Relaxed structures from a DFT study of these cases:
- H2 adsorbed on Cu2O(100) with 5.6 bridging OH per nm² (a model of copper's native oxide), carrying the product of CoCp(CO)2 → C7H4CoO2* + H* (by C-H scission)
- the reaction Co(CO)2(C5H4)* + H2 → Co(CO)(C5H4)(H2)* + CO (with the co-reactant's H-H bond parted) on Cu2O(100) with 5.6 bridging OH per nm² (a model of copper's native oxide), carrying the product of CoCp(CO)2 → C7H4CoO2* + H* (by C-H scission)

They can include metastable forms and reference structures, such as a clean host or a free molecule. Learned potentials proposed many of the starting structures, and made any amorphous part.

A slab (C7CoCu64H23O42), relaxed in r2SCAN+rVV10 with the first 56 atoms held:
137
Lattice="11.9648 0 0 0 11.9648 0 0 0 27.5" pbc="T T F"
H 2.984 0.804 6.008
H 8.967 0.816 6.012
H 5.975 3.802 6.002
H 11.955 3.81 6.005
H 2.991 6.791 6.003
H 8.97 6.787 6
H -0.001 9.783 6.015
H 5.982 9.79 6.003
O 5.976 2.989 6.521
O 11.957 2.994 6.521
O 2.989 5.976 6.522
O 8.971 5.975 6.521
O 5.98 8.975 6.521
O 11.962 8.967 6.53
O 2.984 11.954 6.526
O 8.966 11.963 6.525
Cu 1.565 0.014 7.71
Cu 4.402 0.014 7.711
Cu 7.549 0.019 7.712
Cu 10.384 0.017 7.71
Cu 1.411 3.013 7.706
Cu 4.558 3.011 7.706
Cu 7.394 3.013 7.707
Cu 10.54 3.014 7.707
Cu 1.57 6.001 7.706
Cu 4.406 5.999 7.708
Cu 7.552 5.999 7.706
Cu 10.388 6.001 7.708
Cu 1.416 8.988 7.714
Cu 4.563 8.997 7.706
Cu 7.397 8.995 7.708
Cu 10.542 8.988 7.713
O 5.975 0.001 8.656
O 2.984 2.988 8.651
O 8.967 2.99 8.653
O 5.98 5.982 8.652
O 11.962 5.983 8.652
O 2.992 8.972 8.655
O 8.968 8.971 8.656
O 11.957 11.963 8.655
Cu 2.983 1.487 9.714
Cu 5.978 1.505 9.71
Cu 8.969 1.488 9.714
Cu 11.958 1.503 9.708
Cu 2.985 4.491 9.708
Cu 5.98 4.481 9.716
Cu 8.97 4.493 9.71
Cu 11.96 4.482 9.714
Cu 2.989 7.469 9.715
Cu 5.978 7.486 9.708
Cu 8.969 7.469 9.718
Cu 11.961 7.485 9.71
Cu 2.986 10.476 9.71
Cu 5.977 10.464 9.717
Cu 8.969 10.476 9.71
Cu 11.958 10.46 9.715
O 5.962 2.99 10.79
O 11.944 2.988 10.782
O 2.974 5.975 10.791
O 9.023 5.976 10.8
O 5.957 8.971 10.781
O 11.943 8.973 10.797
O 2.981 11.963 10.792
O 9.013 11.962 10.789
Cu 4.498 0.002 11.836
Cu 10.443 3.008 11.844
Cu 7.444 8.915 11.85
Cu 7.509 11.962 11.842
Cu 1.467 2.983 11.859
Cu 4.47 2.995 11.864
Cu 7.46 3.012 11.854
Cu 1.495 6.047 11.883
Cu 4.466 5.962 11.866
Cu 7.518 5.961 11.864
Cu 10.529 6.042 11.877
Cu 4.471 8.946 11.855
Cu 10.442 8.949 11.869
Cu 1.478 8.98 11.865
Cu 1.508 11.887 11.894
Cu 10.507 11.889 11.867
O 2.966 2.998 12.921
O 8.954 3.031 12.921
O 5.99 5.953 12.896
O 2.983 8.941 12.927
O 8.927 8.868 12.923
O 6.007 11.962 12.895
O 0.038 6.17 12.989
O 0.019 11.79 12.964
Cu 8.983 1.425 13.813
Cu 11.905 1.461 13.787
Cu 6.027 1.575 13.843
Cu 11.933 4.483 13.752
Cu 6.001 10.371 13.822
Cu 3.173 10.539 13.811
Cu 8.934 10.475 13.81
Cu 3.094 1.422 13.851
Cu 6.015 4.401 13.87
Cu 2.862 4.57 13.864
Cu 9.151 4.574 13.901
Cu 9.142 7.325 13.898
Cu 2.931 7.368 13.873
Cu 5.969 7.513 13.854
Cu 11.951 7.854 13.852
Cu 11.816 10.264 14.048
O 11.754 2.975 14.815
O 8.951 11.93 14.941
O 6.001 2.982 15.048
O 5.952 8.948 15.018
O 3.202 11.947 15.002
O 2.75 5.971 15.094
O 9.346 5.954 15.116
H 9.791 11.881 15.427
H 4.04 0.007 15.481
H 10.26 5.912 15.454
H 6.762 8.945 15.542
C 11.951 8.972 15.465
H 0.384 2.991 15.574
H 6.816 2.98 15.566
H 3.51 5.937 15.688
H 1.066 5.856 15.894
H 2.142 9.436 15.935
H 9.85 8.609 16.164
O 0.179 5.746 16.29
C 1.158 9.177 16.306
C 10.891 8.757 16.416
C 0.66 0.094 16.827
O 1.19 1.112 16.882
H 0.125 6.455 16.941
H 4.574 9.949 16.899
Co 11.725 10.586 16.897
H 4.282 10.34 17.464
C 10.391 11.4 17.622
C 0.841 8.977 17.683
C 11.418 8.727 17.755
O 9.531 11.918 18.179
H 1.526 9.046 18.514
H 10.842 8.57 18.655

A slab (C6CoCu64H23O41), relaxed in r2SCAN+rVV10 with the first 56 atoms held:
135
Lattice="11.9648 0 0 0 11.9648 0 0 0 27.5" pbc="T T F"
H 2.984 0.804 6.008
H 8.967 0.816 6.012
H 5.975 3.802 6.002
H 11.955 3.81 6.005
H 2.991 6.791 6.003
H 8.97 6.787 6
H -0.001 9.783 6.015
H 5.982 9.79 6.003
O 5.976 2.989 6.521
O 11.957 2.994 6.521
O 2.989 5.976 6.522
O 8.971 5.975 6.521
O 5.98 8.975 6.521
O 11.962 8.967 6.53
O 2.984 11.954 6.526
O 8.966 11.963 6.525
Cu 1.565 0.014 7.71
Cu 4.402 0.014 7.711
Cu 7.549 0.019 7.712
Cu 10.384 0.017 7.71
Cu 1.411 3.013 7.706
Cu 4.558 3.011 7.706
Cu 7.394 3.013 7.707
Cu 10.54 3.014 7.707
Cu 1.57 6.001 7.706
Cu 4.406 5.999 7.708
Cu 7.552 5.999 7.706
Cu 10.388 6.001 7.708
Cu 1.416 8.988 7.714
Cu 4.563 8.997 7.706
Cu 7.397 8.995 7.708
Cu 10.542 8.988 7.713
O 5.975 0.001 8.656
O 2.984 2.988 8.651
O 8.967 2.99 8.653
O 5.98 5.982 8.652
O 11.962 5.983 8.652
O 2.992 8.972 8.655
O 8.968 8.971 8.656
O 11.957 11.963 8.655
Cu 2.983 1.487 9.714
Cu 5.978 1.505 9.71
Cu 8.969 1.488 9.714
Cu 11.958 1.503 9.708
Cu 2.985 4.491 9.708
Cu 5.98 4.481 9.716
Cu 8.97 4.493 9.71
Cu 11.96 4.482 9.714
Cu 2.989 7.469 9.715
Cu 5.978 7.486 9.708
Cu 8.969 7.469 9.718
Cu 11.961 7.485 9.71
Cu 2.986 10.476 9.71
Cu 5.977 10.464 9.717
Cu 8.969 10.476 9.71
Cu 11.958 10.46 9.715
O 3.018 0 10.788
O 5.978 2.991 10.791
O 11.933 2.988 10.782
O 2.967 5.976 10.79
O 9.021 5.976 10.798
O 5.949 8.97 10.785
O 11.95 8.971 10.799
O 8.978 11.963 10.788
Cu 1.465 2.978 11.846
Cu 10.48 11.874 11.847
Cu 4.515 0.002 11.859
Cu 4.482 2.998 11.859
Cu 7.469 2.99 11.867
Cu 10.437 2.977 11.851
Cu 1.486 6.038 11.881
Cu 4.46 5.966 11.864
Cu 7.517 5.963 11.861
Cu 10.523 6.031 11.875
Cu 7.438 8.928 11.856
Cu 1.479 8.991 11.878
Cu 4.465 8.962 11.867
Cu 10.446 8.961 11.868
Cu 1.527 11.88 11.856
Cu 7.493 11.957 11.867
O 2.969 3.003 12.902
O 8.959 2.975 12.942
O 5.988 5.957 12.889
O 8.93 8.901 12.92
O 2.98 8.97 12.947
O 0.022 11.754 12.888
O 6.005 11.959 12.94
O 0.029 6.134 12.991
Cu 11.925 4.439 13.743
Cu 11.936 1.403 13.773
Cu 11.941 7.833 13.827
Cu 8.899 10.493 13.834
Cu 3.077 1.438 13.852
Cu 8.973 1.383 13.864
Cu 6.023 1.582 13.869
Cu 6.018 4.409 13.869
Cu 9.139 4.543 13.888
Cu 2.842 4.568 13.852
Cu 9.125 7.34 13.877
Cu 2.923 7.368 13.852
Cu 5.939 7.51 13.857
Cu 5.972 10.363 13.856
Cu 3.132 10.562 13.856
Cu 11.923 10.279 14.09
O 11.76 2.918 14.799
O 3.186 0.023 15.031
O 5.88 8.932 15.034
O 8.894 11.907 15.019
O 5.999 3.001 15.06
O 9.315 5.95 15.072
O 2.711 5.971 15.076
H 10.221 5.916 15.43
H 11.91 11.466 15.383
H 4.04 0.051 15.481
C 11.949 8.885 15.455
H 9.71 11.847 15.541
H 0.35 2.96 15.586
H 6.815 3.002 15.576
H 6.665 8.92 15.596
H 3.462 5.936 15.681
H 0.994 5.876 15.884
H 2.17 9.025 15.983
H 9.779 8.901 16.057
O 0.11 5.754 16.284
C 1.145 8.983 16.326
C 10.816 8.932 16.362
Co 11.961 10.666 16.665
H 1.192 11.482 16.749
H 0.036 6.482 16.911
C 11.266 0.029 17.477
C 0.737 9.028 17.686
C 11.276 9.002 17.702
O 10.865 0.96 18.021
H 1.384 9.093 18.547
H 10.654 9.056 18.584

A slab (C6CoCu64H23O41), relaxed in r2SCAN+rVV10 with the first 56 atoms held:
135
Lattice="11.9648 0 0 0 11.9648 0 0 0 27.5" pbc="T T F"
H 2.984 0.804 6.008
H 8.967 0.816 6.012
H 5.975 3.802 6.002
H 11.955 3.81 6.005
H 2.991 6.791 6.003
H 8.97 6.787 6
H -0.001 9.783 6.015
H 5.982 9.79 6.003
O 5.976 2.989 6.521
O 11.957 2.994 6.521
O 2.989 5.976 6.522
O 8.971 5.975 6.521
O 5.98 8.975 6.521
O 11.962 8.967 6.53
O 2.984 11.954 6.526
O 8.966 11.963 6.525
Cu 1.565 0.014 7.71
Cu 4.402 0.014 7.711
Cu 7.549 0.019 7.712
Cu 10.384 0.017 7.71
Cu 1.411 3.013 7.706
Cu 4.558 3.011 7.706
Cu 7.394 3.013 7.707
Cu 10.54 3.014 7.707
Cu 1.57 6.001 7.706
Cu 4.406 5.999 7.708
Cu 7.552 5.999 7.706
Cu 10.388 6.001 7.708
Cu 1.416 8.988 7.714
Cu 4.563 8.997 7.706
Cu 7.397 8.995 7.708
Cu 10.542 8.988 7.713
O 5.975 0.001 8.656
O 2.984 2.988 8.651
O 8.967 2.99 8.653
O 5.98 5.982 8.652
O 11.962 5.983 8.652
O 2.992 8.972 8.655
O 8.968 8.971 8.656
O 11.957 11.963 8.655
Cu 2.983 1.487 9.714
Cu 5.978 1.505 9.71
Cu 8.969 1.488 9.714
Cu 11.958 1.503 9.708
Cu 2.985 4.491 9.708
Cu 5.98 4.481 9.716
Cu 8.97 4.493 9.71
Cu 11.96 4.482 9.714
Cu 2.989 7.469 9.715
Cu 5.978 7.486 9.708
Cu 8.969 7.469 9.718
Cu 11.961 7.485 9.71
Cu 2.986 10.476 9.71
Cu 5.977 10.464 9.717
Cu 8.969 10.476 9.71
Cu 11.958 10.46 9.715
O 3.016 -0.001 10.786
O 5.982 2.991 10.792
O 11.938 2.988 10.782
O 2.961 5.976 10.791
O 9.025 5.976 10.799
O 5.965 8.97 10.786
O 11.946 8.971 10.799
O 8.954 11.963 10.787
Cu 1.472 2.98 11.846
Cu 1.517 11.881 11.843
Cu 10.459 11.883 11.838
Cu 4.506 0.001 11.864
Cu 4.486 2.997 11.861
Cu 7.472 2.995 11.871
Cu 10.445 2.976 11.855
Cu 1.482 6.032 11.886
Cu 4.458 5.967 11.86
Cu 7.521 5.966 11.86
Cu 10.525 6.027 11.882
Cu 7.449 8.929 11.864
Cu 1.477 8.983 11.873
Cu 4.475 8.954 11.859
Cu 10.451 8.964 11.88
Cu 7.47 11.959 11.868
O 2.974 3.001 12.905
O 8.965 2.981 12.943
O 5.988 5.962 12.883
O 8.938 8.906 12.936
O 2.985 8.952 12.932
O 0.006 11.762 12.866
O 0.028 6.125 13.002
O 5.989 11.961 12.953
Cu 3.037 1.429 13.848
Cu 11.943 1.41 13.756
Cu 11.943 4.43 13.758
Cu 11.96 7.824 13.839
Cu 8.852 10.498 13.848
Cu 3.115 10.553 13.829
Cu 8.921 1.394 13.869
Cu 6 1.589 13.874
Cu 5.999 4.416 13.865
Cu 9.15 4.545 13.893
Cu 2.84 4.565 13.858
Cu 9.135 7.344 13.888
Cu 2.916 7.359 13.854
Cu 5.93 7.511 13.857
Cu 5.953 10.361 13.862
Cu 11.89 10.272 14.05
O 11.807 2.908 14.815
O 3.113 0.003 15.021
O 5.86 8.928 15.04
O 8.775 11.922 15.017
O 5.966 3.012 15.06
O 2.7 5.968 15.082
O 9.327 5.95 15.078
H 11.627 11.45 15.311
H 10.233 5.916 15.438
C 0.023 8.907 15.447
H 3.952 0.042 15.497
H 0.451 2.922 15.562
H 6.778 3.012 15.582
H 6.646 8.922 15.599
H 9.544 11.863 15.609
H 3.449 5.934 15.69
H 0.983 5.89 15.895
H 2.205 9.171 15.934
H 9.828 8.849 16.089
O 0.097 5.802 16.298
C 1.186 9.089 16.29
C 10.867 8.933 16.377
Co 11.861 10.721 16.612
H 0.034 6.56 16.889
C 0.742 0.171 17.067
H 10.687 11.473 17.052
O 1.234 1.168 17.352
C 11.342 9.052 17.715
C 0.792 9.158 17.656
H 1.452 9.295 18.5
H 10.735 9.085 18.606

A slab (C7CoCu64H21O42), relaxed in r2SCAN+rVV10 with the first 56 atoms held:
135
Lattice="11.9648 0 0 0 11.9648 0 0 0 27.5" pbc="T T F"
H 2.984 0.804 6.008
H 8.967 0.816 6.012
H 5.975 3.802 6.002
H 11.955 3.81 6.005
H 2.991 6.791 6.003
H 8.97 6.787 6
H -0.001 9.783 6.015
H 5.982 9.79 6.003
O 5.976 2.989 6.521
O 11.957 2.994 6.521
O 2.989 5.976 6.522
O 8.971 5.975 6.521
O 5.98 8.975 6.521
O 11.962 8.967 6.53
O 2.984 11.954 6.526
O 8.966 11.963 6.525
Cu 1.565 0.014 7.71
Cu 4.402 0.014 7.711
Cu 7.549 0.019 7.712
Cu 10.384 0.017 7.71
Cu 1.411 3.013 7.706
Cu 4.558 3.011 7.706
Cu 7.394 3.013 7.707
Cu 10.54 3.014 7.707
Cu 1.57 6.001 7.706
Cu 4.406 5.999 7.708
Cu 7.552 5.999 7.706
Cu 10.388 6.001 7.708
Cu 1.416 8.988 7.714
Cu 4.563 8.997 7.706
Cu 7.397 8.995 7.708
Cu 10.542 8.988 7.713
O 5.975 0.001 8.656
O 2.984 2.988 8.651
O 8.967 2.99 8.653
O 5.98 5.982 8.652
O 11.962 5.983 8.652
O 2.992 8.972 8.655
O 8.968 8.971 8.656
O 11.957 11.963 8.655
Cu 2.983 1.487 9.714
Cu 5.978 1.505 9.71
Cu 8.969 1.488 9.714
Cu 11.958 1.503 9.708
Cu 2.985 4.491 9.708
Cu 5.98 4.481 9.716
Cu 8.97 4.493 9.71
Cu 11.96 4.482 9.714
Cu 2.989 7.469 9.715
Cu 5.978 7.486 9.708
Cu 8.969 7.469 9.718
Cu 11.961 7.485 9.71
Cu 2.986 10.476 9.71
Cu 5.977 10.464 9.717
Cu 8.969 10.476 9.71
Cu 11.958 10.46 9.715
O 5.955 2.991 10.79
O 11.95 2.988 10.783
O 2.973 5.975 10.791
O 9.018 5.976 10.8
O 5.954 8.971 10.781
O 11.944 8.973 10.796
O 2.981 11.963 10.793
O 9.02 11.962 10.788
Cu 4.501 0.002 11.833
Cu 7.457 3.013 11.848
Cu 10.446 3.009 11.839
Cu 7.443 8.916 11.849
Cu 7.514 11.962 11.837
Cu 1.469 2.976 11.866
Cu 4.465 2.992 11.87
Cu 1.494 6.048 11.881
Cu 4.463 5.963 11.87
Cu 7.514 5.963 11.866
Cu 10.524 6.044 11.875
Cu 4.468 8.948 11.856
Cu 1.478 8.984 11.864
Cu 10.442 8.95 11.868
Cu 1.512 11.89 11.899
Cu 10.512 11.891 11.868
O 2.965 2.988 12.933
O 8.954 3.032 12.912
O 5.986 5.958 12.9
O 2.979 8.947 12.929
O 8.927 8.868 12.921
O 6.012 11.961 12.89
O 0.036 6.174 12.985
O 0.022 11.796 12.968
Cu 11.925 4.487 13.747
Cu 8.979 1.427 13.806
Cu 11.894 1.468 13.789
Cu 6.04 1.575 13.838
Cu 11.953 7.858 13.849
Cu 6.005 10.372 13.821
Cu 3.192 10.539 13.818
Cu 8.931 10.475 13.806
Cu 3.119 1.41 13.859
Cu 6.025 4.404 13.87
Cu 2.85 4.566 13.864
Cu 9.141 4.575 13.896
Cu 9.134 7.324 13.897
Cu 2.917 7.37 13.87
Cu 5.969 7.518 13.859
Cu 11.818 10.268 14.047
O 11.734 2.983 14.814
O 8.943 11.932 14.936
O 6.02 2.982 15.044
O 5.94 8.955 15.019
O 3.264 11.941 15.017
O 2.732 5.972 15.089
O 9.332 5.952 15.114
H 4.129 0.007 15.445
H 9.78 11.883 15.425
H 10.245 5.909 15.454
C 11.948 8.974 15.464
H 0.361 3.002 15.576
H 6.838 2.98 15.558
H 6.74 8.952 15.558
H 3.491 5.939 15.685
H 1.048 5.856 15.892
H 2.14 9.423 15.948
H 9.839 8.629 16.147
O 0.162 5.748 16.293
C 1.151 9.174 16.313
C 10.88 8.77 16.407
C 0.672 0.095 16.804
O 1.213 1.108 16.851
H 0.108 6.465 16.935
Co 11.726 10.595 16.89
C 10.405 11.428 17.616
C 11.396 8.74 17.749
C 0.822 8.979 17.688
O 9.552 11.962 18.169
H 1.5 9.044 18.525
H 10.812 8.591 18.645
